| Crystal | Symmetry | Case | Method | Remark | Result |
|---|---|---|---|---|---|
| CaAl₃Ge | P1, #1 | Y_Ca, 1 out of 5 | PBEsol | - | unit cell dimension a 4.198 Å; cell parameter along the b axis 4.209 Å; c 6.314 Å; avg. dopant–NN distance (16 neighbors) 3.364 Å; relative change in mean atomic volume -1.220 % |
| BeCdGeO4 | I-4 | - | r2SCAN | - | unit cell dimension a 4.827 Å; c 7.259 Å |
| HfTi₂Ni₂Si₃ | Pm, #6 | - | r2SCAN | - | unit cell dimension a 4.683 Å; cell parameter along the b axis 3.697 Å; c 6.729 Å |
| CaF2-type PtAl₂ | - | Pd_Al, 1 out of 16 | r2SCAN | - | unit cell dimension a 5.908 Å; avg. dopant–NN distance (4 neighbors) 2.619 Å; relative change in mean atomic volume 0.193 % |
| Rh7Pt | Fm-3m | Cu substituting for Pt, 1 in 4 | r2SCAN | - | unit cell dimension a 7.618 Å; avg. dopant–NN distance (12 neighbors) 2.680 Å; relative change in mean atomic volume -0.701 % |
| Sc5Te2 | Cmcm | - | r2SCAN | - | unit cell dimension a 4.204 Å; cell parameter along the b axis 36.68 Å; c 4.181 Å |
| InSnSb₂ | R-3m, #166 | Mg_In, 1 out of 7 | r2SCAN | - | unit cell dimension a 4.302 Å; c 21.26 Å; avg. dopant–NN distance (6 neighbors) 3.017 Å; relative change in mean atomic volume -0.522 % |
| WAlO₄ | C2/m, #12 | Rh_Al, 1 out of 6 | r2SCAN | - | unit cell dimension a 9.156 Å; cell parameter along the b axis 5.752 Å; c 4.582 Å; avg. dopant–NN distance (6 neighbors) 1.997 Å; relative change in mean atomic volume 1.519 % |
| Co₂Cu₂Al | R-3m, #166 | Si_Al, 1 out of 7 | r2SCAN | doubtful: a missing or small moment may come from starting with too little spin, or none | unit cell dimension a 2.556 Å; c 29.71 Å; avg. dopant–NN distance (12 neighbors) 2.457 Å; relative change in mean atomic volume -0.520 % |
| Mn3Co4Al | I4/mmm | Ga substituting for Al, 1 in 4 | PBEsol | - | unit cell dimension a 3.966 Å; c 11.30 Å; avg. dopant–NN distance (8 neighbors) 2.464 Å; relative change in mean atomic volume 0.046 % |
| AgAuCuSn | - | (010) film, about 9 Å thick (on the ordered crystal's own axes) | PBEsol | - | unit cell dimension a 5.679 Å; cell parameter along the b axis 5.861 Å; average nearest-neighbor distance 2.727 Å; thickness t measured between outermost atomic centres 7.015 Å |
| Sc₂InAl₂N₅ | I4mm, #107 | - | r2SCAN | - | unit cell dimension a 3.121 Å; c 21.80 Å |
| ScPdP | P-62m, #189 | - | r2SCAN | - | unit cell dimension a 6.602 Å; c 3.777 Å; crystal density 6.372 g/cm^3; average nearest-neighbor distance 2.541 Å; minimum distance between any two atoms 2.458 Å |
| WMoSSe₃ | Pm, #6 | - | HSE06+D3 | - | unit cell dimension a 5.602 Å; cell parameter along the b axis 3.234 Å; c 6.781 Å; crystal density 7.713 g/cm^3; average nearest-neighbor distance 2.450 Å; mean separation ⟨d⟩ between selenium and its 3 closest neighbors 2.508 Å |
| CuAlSe2 | P42/m | - | HSE06 | - | unit cell dimension a 6.103 Å; c 6.180 Å |
| LuInO₃ | Pnma, #62 | - | r2SCAN | - | unit cell dimension a 5.719 Å; cell parameter along the b axis 8.159 Å; c 5.402 Å |
| Rh₆Bi₃Te₈Se | P1, #1 | distant dopant pair | r2SCAN | - | unit cell dimension a 9.635 Å; cell parameter along the b axis 9.631 Å; c 9.658 Å; minimum Se–Se separation 5.721 Å |
| Ga₅Al₂Sb₇ | P1, #1 | - | PBEsol | - | unit cell dimension a 6.124 Å; cell parameter along the b axis 7.501 Å; c 9.682 Å |
| SrZrO₃ | Pnma, #62 | Rb_Sr, 1 out of 8 | r2SCAN | - | unit cell dimension a 5.852 Å; cell parameter along the b axis 8.238 Å; c 5.830 Å; avg. dopant–NN distance (8 neighbors) 2.914 Å; relative change in mean atomic volume 1.191 % |
| La3Pt4Ga4 | C2/m | - | r2SCAN | - | unit cell dimension a 8.490 Å; cell parameter along the b axis 14.45 Å; c 4.231 Å |
| ZnMoO₄ | C2/m, #12 | Cl_O (site 3 of 5), 1 out of 16 | HSE06 | - | unit cell dimension a 11.53 Å; cell parameter along the b axis 10.28 Å; c 6.892 Å; average distance from the dopant site to its nearest neighbor 2.318 Å; relative change in mean atomic volume 13.97 % |
| Au12CuIn3 | P4/mmm | - | r2SCAN | - | unit cell dimension a 4.170 Å; c 16.40 Å |
| Ta₂AlC MAX phase | P6₃/mmc, #194 | Sb_Ta, 1 out of 16 | r2SCAN | - | unit cell dimension a 3.087 Å; c 14.13 Å; avg. dopant–NN distance (3 neighbors) 2.641 Å; relative change in mean atomic volume 2.108 % |
| MgSeO₄ | Pnma, #62 | Au_Mg, 1 out of 8 | HSE06 | - | unit cell dimension a 9.052 Å; cell parameter along the b axis 6.894 Å; c 5.002 Å; avg. dopant–NN distance (6 neighbors) 2.325 Å; relative change in mean atomic volume 3.071 % |
| Sc₄SnN₂S | P-6m2, #187 | - | r2SCAN | - | unit cell dimension a 3.329 Å; c 13.05 Å |
| MgZn₅S₅Te | P3m1, #156 | I_S (site 5 of 5), 1 out of 15 | r2SCAN | - | unit cell dimension a 3.989 Å; c 19.49 Å; avg. dopant–NN distance (4 neighbors) 2.825 Å; relative change in mean atomic volume 3.969 % |
| Nb₅Se₄ | I4/m, #87 | Nb-site vanadium (7-fold site), 1 out of 15 | r2SCAN | - | unit cell dimension a 9.901 Å; c 3.450 Å; avg. dopant–NN distance (7 neighbors) 2.660 Å; relative change in mean atomic volume -0.837 % |
| Cd₂Zn₄S₃Se₃ | Pm, #6 | In_Zn (site 1 of 4), 1 out of 8 | r2SCAN | - | unit cell dimension a 7.109 Å; cell parameter along the b axis 4.033 Å; c 9.978 Å; avg. dopant–NN distance (4 neighbors) 2.626 Å; relative change in mean atomic volume 3.837 % |
| CaMo₆S₈ | R-3, #148 | Se_S (next to 1 Ca and 3 Mo), 1 out of 16 | r2SCAN | - | unit cell dimension a 9.247 Å; c 11.46 Å; avg. dopant–NN distance (4 neighbors) 2.577 Å; relative change in mean atomic volume 0.785 % |
| Hf₂Co₂Zn | Immm, #71 | - | r2SCAN | - | unit cell dimension a 4.008 Å; cell parameter along the b axis 5.168 Å; c 7.349 Å; crystal density 11.79 g/cm^3; average nearest-neighbor distance 2.447 Å; minimum distance between any two atoms 2.295 Å |
| kurgantaite (SrCaH₂B₅O₁₀Cl) | - | Si_B (site 5 of 5), 1 out of 10 | r2SCAN | - | unit cell dimension a 6.498 Å; cell parameter along the b axis 6.529 Å; c 6.744 Å; avg. dopant–NN distance (4 neighbors) 1.623 Å; relative change in mean atomic volume 3.712 % |
| RbTlS | P3m1, #156 | Se_S, 1 out of 9 | HSE06 | - | unit cell dimension a 4.391 Å; c 6.393 Å; avg. dopant–NN distance (6 neighbors) 3.211 Å; relative change in mean atomic volume 0.487 % |